DFT results

1T-platinum diselenide, neutral Li interstitial (Liᵢ), under +2.4% of biaxial strain in the (0001) plane, 27-atom cell; optB88-vdW; D(E) averaged from about 0.4 eV below to about 0.4 eV above E_F 0.298 states/eV per atom
SnInPBr in R3m, neutral Sn antisite on the P site (Sn_P), 28-atom cell; LDA; D(E) averaged from about 0.4 eV below to about 0.4 eV above E_F 0.372 states/eV per atom
CoSe in P-3m1, Fe substituting for Co, 1 in 18; PBEsol (remark: doubtful); D(E) averaged from about 0.4 eV below to about 0.4 eV above E_F 0.929 states/eV per atom
TiNbSiGe in Pmmm, Ta on the Nb site (Ta_Nb) (site 1 of 2), 12.5% Ta; optB88-vdW; D(E) averaged from about 0.4 eV below to about 0.4 eV above E_F 0.521 states/eV per atom
aluminum; SCAN; D(E) averaged from about 0.4 eV below to about 0.4 eV above E_F 0.393 states/eV per atom
NaSn5 in P-421m, Al substituting for Sn (9-fold site), 1 in 20; PBEsol; D(E) averaged from about 0.4 eV below to about 0.4 eV above E_F 0.217 states/eV per atom
Ba7Ga4As9 in Pmmn, neutral Ba interstitial, 40-atom cell; PBEsol; D(E) averaged from about 0.4 eV below to about 0.4 eV above E_F 0.153 states/eV per atom
Al₅Ni₃ in P4/mmm, neutral Ni monovacancy (V_Ni) (site 3 of 3), 32-atom cell; optB88-vdW; D(E) averaged from about 0.4 eV below to about 0.4 eV above E_F 0.314 states/eV per atom
rocksalt gallium(II) telluride in Fm3̄m, neutral Te antisite on the Ga site (Te_Ga), 32-atom cell; PBE+D3; D(E) averaged from about 0.4 eV below to about 0.4 eV above E_F 0.370 states/eV per atom
ZrHfAl₄C₅ in Cm, N on the C site (N_C) (site 5 of 5), 1 in 15; LDA; D(E) averaged from about 0.4 eV below to about 0.4 eV above E_F 0.134 states/eV per atom
C54 titanium disilicide in Fddd, W on the Ti site (W_Ti), 1 in 12; PBEsol; D(E) averaged from about 0.4 eV below to about 0.4 eV above E_F 0.320 states/eV per atom
SnNbS₃Se in P3m1, Ta on the Nb site (Ta_Nb), 1 in 4; rev-vdW-DF2; D(E) averaged from about 0.4 eV below to about 0.4 eV above E_F 0.391 states/eV per atom
Pt₅Ba in P6/mmm, Zn on the Pt site (Zn_Pt) (6-fold site), 6.67% Zn; PBE (remark: doubtful: the average over energy may be far from the value at the Fermi level itself, and can even change the other way); D(E) averaged from about 0.4 eV below to about 0.4 eV above E_F 0.687 states/eV per atom
molybdenum mononitride in P31c, neutral Mo monovacancy (V_Mo) (site 2 of 2), 48-atom cell; r2SCAN; D(E) averaged from about 0.4 eV below to about 0.4 eV above E_F 0.397 states/eV per atom
Sn₂ReMoS₈ in Pmm2, Bi on the Sn site (Bi_Sn) (site 2 of 2), 1 in 4; LDA; D(E) averaged from about 0.4 eV below to about 0.4 eV above E_F 0.380 states/eV per atom
AlB2-type lutetium disilicide, neutral Si monovacancy (V_Si), 36-atom cell; PBE+D3; D(E) averaged from about 0.4 eV below to about 0.4 eV above E_F 0.448 states/eV per atom
Nb2AlC MAX phase in P63/mmc; PBE; D(E) averaged from about 0.4 eV below to about 0.4 eV above E_F 0.368 states/eV per atom
Al₃Ni₂Pt in Cmmm, Ga on the Al site (Ga_Al) (14-fold site), 16.7% Ga; LDA (VWN); D(E) averaged from about 0.4 eV below to about 0.4 eV above E_F 0.377 states/eV per atom
LiIr3 in Imm2; TPSS; D(E) averaged from about 0.4 eV below to about 0.4 eV above E_F 0.664 states/eV per atom
LaPd5 in P6/mmm, neutral Pd vacancy (6-fold site), 36-atom cell; PBEsol; D(E) averaged from about 0.4 eV below to about 0.4 eV above E_F 0.708 states/eV per atom
GeCSi6 in R3, Ga substituting for Ge, 1 in 4; LDA; D(E) averaged from about 0.4 eV below to about 0.4 eV above E_F 0.136 states/eV per atom
Ga₂SbBi in R3m, neutral Ga monovacancy (V_Ga) (next to 1 Bi and 3 Sb), 28-atom cell; LDA; D(E) averaged from about 0.4 eV below to about 0.4 eV above E_F 0.317 states/eV per atom
ThRu2Ge2 in I4/mmm, neutral Ru-on-Th antisite, 25-atom cell; PBEsol; D(E) averaged from about 0.4 eV below to about 0.4 eV above E_F 0.537 states/eV per atom
Ta2Nb5WC2N6 in I4mm; PBE; D(E) averaged from about 0.4 eV below to about 0.4 eV above E_F 0.420 states/eV per atom
tungsten carbide in Immm, under -1.5% of biaxial strain in the (110) plane; PBE; D(E) averaged from about 0.4 eV below to about 0.4 eV above E_F 0.492 states/eV per atom
rock-salt TaC in Fm-3m; PBE; D(E) averaged from about 0.4 eV below to about 0.4 eV above E_F 0.316 states/eV per atom
CoTiSi in P31m, neutral Si monovacancy (V_Si) (next to 3 Co and 6 Ti), 27-atom cell; PBEsol; D(E) averaged from about 0.4 eV below to about 0.4 eV above E_F 0.667 states/eV per atom
Ni₂Sc in Fd3̄m, Ti on the Sc site (Ti_Sc), 1 in 8; r2SCAN; D(E) averaged from about 0.4 eV below to about 0.4 eV above E_F 0.805 states/eV per atom
Ti₃NbC₄ in R3̄m; PBEsol; D(E) averaged from about 0.4 eV below to about 0.4 eV above E_F 0.240 states/eV per atom
SrAg4AsSb in R3m, neutral As-on-Sb antisite, 28-atom cell; PBEsol; D(E) averaged from about 0.4 eV below to about 0.4 eV above E_F 0.154 states/eV per atom
TaMoCo3Ni3 in Amm2, Ti substituting for Ta, 1 in 4; PBEsol; D(E) averaged from about 0.4 eV below to about 0.4 eV above E_F 0.791 states/eV per atom
PtPdSe3Te in P21; rev-vdW-DF2; D(E) averaged from about 0.4 eV below to about 0.4 eV above E_F 0.277 states/eV per atom